Simulation summary

Crystal	Method	Remark	Result
film of I4/mmm TiAl<sub>3</sub>(001) on Cmc2<sub>1</sub> Gd<sub>3</sub>GaO<sub>6</sub>(110)	r²SCAN+rVV10	-	minimum distance across the interface d<sub>min</sub> 1.80 Å; interfacial dipole energy 1.75 eV
Cmcm NiB(110) on top of P2<sub>1</sub>/c Ca<sub>3</sub>WO<sub>6</sub>(10-1)	r²SCAN+rVV10 with HSE06 band edges	this method failed a lab check: a barrier's change between two metals on one substrate	n-type barrier height 1.32 eV; p-type barrier height 3.30 eV
film of F-43m ZnTe(110) on P2<sub>1</sub>/c BaO<sub>2</sub>H<sub>2</sub>(001)	r²SCAN+rVV10	-	separation work 0.422 J/m^2; minimum distance across the interface d<sub>min</sub> 1.92 Å; interfacial dipole energy 1.40 eV
film of P6<sub>3</sub>/mmc Mg(0001) on Fm-3m RbI(100), coincidence cell 2	r²SCAN+rVV10	-	minimum distance across the interface d<sub>min</sub> 3.31 Å; interfacial dipole energy 0.689 eV
P-3m1 HfS2(0001) on Fm-3m KBr(100)	r²SCAN+rVV10	-	separation work 0.216 J/m^2; minimum distance across the interface d<sub>min</sub> 3.59 Å; interfacial dipole energy 0.130 eV
film of Pm-3n V<sub>3</sub>Sn(111) on R-3m CsICl<sub>2</sub>(01-12)	r²SCAN+rVV10	-	minimum distance across the interface d<sub>min</sub> 2.33 Å; interfacial dipole energy -0.593 eV
film of Pbca PdS<sub>2</sub>(001) on F-43m GaAs(100)	r²SCAN+rVV10	-	minimum distance across the interface d<sub>min</sub> 2.29 Å; interfacial dipole energy -0.830 eV
R-3m RbTmS2(10-14) on F-43m InP(110)	r²SCAN+rVV10 with HSE06 band edges	4f levels left out	valence-band edge of RbTmS<sub>2</sub> above that of InP -0.916 eV; conduction-band edge of RbTmS<sub>2</sub> above that of InP 0.884 eV
C2221 Y3TaO7(100) on F-43m YNiSb(110)	r²SCAN+rVV10	-	minimum distance across the interface d<sub>min</sub> 2.22 Å
interface of MgTe with MgSe<sub>1−x</sub>Te<sub>x</sub> (x = 0.875) on Hg<sub>0.5</sub>Mg<sub>0.5</sub>Te(110)	HSE06 + SOC	-	conduction-band edge of MgSe<sub>0.125</sub>Te<sub>0.875</sub> above that of MgTe -0.228 eV; valence-band edge of MgTe above that of MgSe<sub>0.125</sub>Te<sub>0.875</sub> -0.00338 eV; computed band gap E<sub>g</sub> of MgTe 2.94 eV; computed band gap E<sub>g</sub> of MgSe<sub>0.125</sub>Te<sub>0.875</sub> 2.71 eV
interface of In<sub>0.4375</sub>Ga<sub>0.5625</sub>As<sub>0.125</sub>P<sub>0.875</sub> with In<sub>x</sub>Al<sub>1−x</sub>P (x = 0.4375) on AlP(110)	HSE06 + SOC	-	conduction-band edge of In<sub>0.4375</sub>Al<sub>0.5625</sub>P above that of In<sub>0.4375</sub>Ga<sub>0.5625</sub>As<sub>0.125</sub>P<sub>0.875</sub> -0.150 eV; valence-band edge of In<sub>0.4375</sub>Ga<sub>0.5625</sub>As<sub>0.125</sub>P<sub>0.875</sub> above that of In<sub>0.4375</sub>Al<sub>0.5625</sub>P 0.410 eV; computed band gap E<sub>g</sub> of In<sub>0.4375</sub>Ga<sub>0.5625</sub>As<sub>0.125</sub>P<sub>0.875</sub> 1.39 eV; computed band gap E<sub>g</sub> of In<sub>0.4375</sub>Al<sub>0.5625</sub>P 1.65 eV
film of P-6m2 TaN(10-10) on Fm-3m TiC(100)	r²SCAN+rVV10	-	separation work 0.960 J/m^2; minimum distance across the interface d<sub>min</sub> 1.44 Å; work function difference (TaN minus TiC) 0.886 eV